Calculated properties

crystal; symmetry; theory; μ_eff (free f ion, 300 K) [Bohr magnetons]
NdOs2B2; Fddd, no. 70; the free ion's multiplets; 3.7
TlNdS2; Fd-3m, no. 227; the free ion's multiplets; 3.7
YbGa4; C2/m; the free ion's multiplets; 0.00
Nd2Ti3O9; C2/m; the free ion's multiplets; 3.7
DyHS; P-6m2, no. 187; the free ion's multiplets; 10.6
YbTiN2; R-3m, no. 166; the free ion's multiplets; 4.5
YbBr2; Pbcn; the free ion's multiplets; 0.00
NaCl-type DyAs; -; the free ion's multiplets; 10.6